formula	symmetry	system	method	remark	result	experimental value
orthorhombic MoW	Cmmm, #65	(100) facet, film thickness 7.8 Å	PBEsol	-	avg. NN distance r$_{NN}$ 2.642 Å; film thickness measured between the outermost atomic centers 6.011 Å; smallest interatomic separation 2.614 Å	-
W5Mo	Cmmm	(010) surface, 8.9 Å film	PBEsol	-	density of states N(E) averaged over approximately E$_F$ ± 0.2 eV 0.710 states/eV per atom	-
tetragonal Cu$_2$TiHfGe$_2$	I4mm, #107	-	PET-OMat-S (machine-learned potential)	-	volume per atom 15.5 Å³/atom	-
orthorhombic CoTiSi	Pnma, #62	(100) facet, film thickness 12.1 Å	PBEsol	-	avg. NN distance r$_{NN}$ 2.327 Å; film thickness measured between the outermost atomic centers 11.93 Å; smallest interatomic separation 2.171 Å	-
monoclinic Al$_2$In$_2$PAs$_3$	Cm, #8	(010) facet, film thickness 4.1 Å	LDA	-	theoretical VBM–CBM gap 1.74 eV	-
rhombohedral GaAgNBr	R3m, #160	(11-20) facet, film thickness 5.0 Å	PET-MAD-S 1.6 (machine-learned potential)	-	surface energy σ 0.60 J m⁻²	-
orthorhombic ZnMgO$_2$	Pmn2$_1$, #31	(100) facet, film thickness 6.6 Å	PBE0@PBE	-	ionisation energy 7.65 eV	-
W2C	P-31m	Cl substituting for C (site 1 of 2), 1 in 9	r²SCAN	-	substitution energy 5.89 eV	-
PbO	Pmn21	sheet, 1 layer	r2SCAN+D3(BJ)	-	electron effective mass 0.33 mₑ	-
InTe	P-6m2	sheet, 1 layer	HSE06@PBE	-	conduction band minimum below the vacuum level 3.58 eV	-
WC-type NbN	P-6m2, #187	(11-20) facet, film thickness 5.9 Å	r²SCAN	doubtful: it includes the strain energy of another functional's geometry	surface energy σ 3.13 J m⁻²	-
rutile HfO$_2$	-	(100) facet, film thickness 9.7 Å	HSE06@PBE	-	conduction band minimum below the vacuum level 2.91 eV	HfO2 (phase not stated): electron affinity 2.5 eV